| formula | method | compression modulus [GPa] |
|---|---|---|
| O3-potassium chromium disulfide | r2SCAN+rVV10 | 64 |